DFT-r2SCAN gives Fr2SiF6 [Fm-3m] an electron band mass of 0.47 m_e.